First-principles data

LAK predicts that Pt5SiSb (P4/mmm) (r2SCAN structure) has an areal ballistic conductance for transport normal to the (001) plane of 0.561 ×10¹⁵ S/m², an areal ballistic conductance for transport normal to the (100) plane of 0.376 ×10¹⁵ S/m², an areal ballistic conductance for transport normal to the (110) plane of 0.419 ×10¹⁵ S/m², an areal ballistic conductance for transport normal to the (101) plane of 0.443 ×10¹⁵ S/m² and an areal ballistic conductance for transport normal to the (111) plane of 0.429 ×10¹⁵ S/m².

LAK with a full core hole on r2SCAN geometries gives an O atom (neighbours Ga at 1.87 Å (which has 5 O), Zn at 1.97 Å (4 O), In at 2.23 Å (5 O), In at 2.31 Å (6 O); 2.96 Å from the defect) at an O vacancy (charge 0; the missing O was bonded to 2 In and 2 Zn; nearest metals Zn at 1.6 Å, Zn at 1.7 Å, In at 1.9 Å, In at 2.6 Å and Ga at 3.4 Å) in amorphous In-Ga-Zn-O (In:Ga:Zn = 2:1:2) (broadening width 1 eV, energies corrected to reproduce the experimental peak in ZnO) (remark: not checked against measurements; a learned potential made the glass) an O K-edge XANES peak height (absolute cross section, peak 1 of 2) of 0.93 Mb and an O K-edge XAS peak cross-section (peak 2 of 2) of 1.09 Mb.

PBEsol gives the ledge along [011] on the (100)-oriented surface of Rh (rhodium) (No. 225) (unreconstructed monatomic step, vicinal (5 -1 1) surface, terrace width 6.7 Å, Rh atom with coordination number 7 (cutoff 3.20 Å)) an outward relaxation perpendicular to the vicinal surface relative to the bulk-terminated position of -0.14 Å, an average bond length change relative to bulk of -1.9 % and a mean energy of the filled d states (E_F set to zero) of -2.30 eV.

r2SCAN predicts that an O atom (bonded to 2 In, 1 Ga and 1 Zn; 2.68 Å from the defect) at interstitial H (charge +1; as a hydroxyl; nearest metals Zn at 2.5 Å, In at 2.7 Å, Ga at 2.8 Å, Ga at 3.0 Å and In at 3.1 Å) in amorphous In-Ga-Zn-O (In:Ga:Zn = 3:1:2) (remark: such values missed their lab check; a learned potential made the glass; the structure isn't a minimum in HSE06) has a ¹⁷O quadrupolar coupling constant C_Q of 3.22 MHz and an EFG asymmetry parameter η of 0.74.

r2SCAN predicts that substitutional rhodium on the hafnium site in monoclinic hafnium oxide (minimum-energy configuration at every charge state) (remark: the supercell may bias an open shell's anisotropy; not checked against measurements) has a lowest principal elastic dipole moment at charge 0 (positive sign: defect expands the lattice) of -10.1 eV, a middle principal value of the elastic dipole tensor P_ij at q = 0 (positive = expands the crystal) of -0.8 eV and a P_1 in the 0 charge state (elastic dipole principal values ordered P_1 ≥ P_2 ≥ P_3, positive for dilatation of the crystal) of 4.0 eV.

ωB97X-D3(BJ) predicts that the pre-reactive complex for the protonolysis reaction TiBr4 + HCOOH → Ti(HCOO)Br3 + HBr in the gas phase (in the singlet electronic state) has a relative entropy at 298 K and 1 bar (vs. separated reactants) of -146.3 J/(mol K) and a Σq_Hirshfeld (atoms of reactant 1) of -0.17 e.

ωB97M-V/SMD//B3LYP-D4 predicts that the wet-etch step in which aqueous HF2⁻ cleaves the Ge-H bond of the Ge cluster model Ge(GeH3)2(OH)-H (1 M etchant, 3 more waters treated explicitly, associative channel) (remark: this method missed its lab check; the change with temperature is unreliable; ωB97M-V's barriers for Ge and SiGe are far above those from measured etch rates) has an effective activation Gibbs energy at 80 °C (maximum rise above the lowest preceding minimum, reactants included) of 126.7 kJ mol⁻¹ and a decadic logarithm of the Eyring–Polanyi rate per bond in s⁻¹ at 80 °C with etchant at 1 mol dm⁻³ of -5.9.

r2SCAN+rVV10//rev-vdW-DF2 gives the reaction Hf(N(CH3)2)3N* → Hf(N(CH3)2)2N* + N(CH3)2* on Hf/N-terminated HfN(100) (remark: the same calculation in rev-vdW-DF2 missed its lab check; the program warned about an electronic state) an activation energy from the adsorbed reactant of 1.19 eV.

r2SCAN+rVV10 gives the reaction Hf(OtBu)4 → Hf(OtBu)3* + OtBu* (Hf(OtBu)4 = tetrakis(tert-butoxo)hafnium) at a full inhibitor layer of butylphosphonic acid (bound by BuPO3H2 → PC4H10O3* + ½ H2; 5.7 per nm²), less one molecule per cell, on bare Ru(0001) surface (1.57 nm² supercell) (remark: not checked against measurements; a surface atom is drawn up, over an unknown barrier; from a constrained structure, not a true saddle; the reference layer relaxed to a lower form) an E_TS − E(separated reactants) of 6.86 eV, an activation barrier relative to the adsorbed state of 7.74 eV and a ΔE_TS, inhibited minus uninhibited surface, each at its best site of 9.31 eV.

r2SCAN+rVV10 gives the etch step CF4(g) → CF3 (on 1 O) + F (on 1 Ti) (CF4 breaking its C-F bond) on bare anatase TiO2(101) (1.16 nm² cell) a fluorine-carbon distance in the transition-state geometry, for the bond that breaks of 2.01 Å and a lower limit of the imaginary vibrational frequency at the transition state of 362 cm-1.

HSE06-D3(BJ)//r2SCAN+rVV10 predicts that the etch step *Zn + *OH + HF(g) + H2O(g) → *Zn-F + H2O(g) + H2O(g) (HF turning OH into H2O, with H2O as the proton's relay, with its F going to Zn) on amorphous InGaZnO4 slab with an areal density of 6.9 OH per nm² (1.16 nm² surface cell) (remark: not checked against measurements; a better way to the gas may need less; one patch of a glass that a learned potential made; the surface is metastable, as it has a lower form) has a total desorption energy of both gaseous products of 2.28 eV.

r2SCAN+rVV10 gives a t-Hf0.5Zr0.5O2 (001) slab in vacuum (P42/nmc, 6 cation layers) (indexed using lattice parameters 3.6, 3.6 and 5.2 Å, alternating planes of hafnium and zirconium, uptake of 2 HF per 26 Å² cell on each face) (remark: not checked against measurements; it may have no barrier to the lower form; only metastable) an E_surf (mean of both faces, relative to the crystal and free HF at 0 K) of -0.56 J m⁻², a ΔE vs. bulk m-phase (P21/c) and free HF at 0 K of -54.5 meV per cation, an integral adsorption energy per HF, starting from the uncovered film (negative for exothermic uptake) of -1.809 eV and an E − E_min (E_min: lowest energy found for this film) of 120 meV per cation.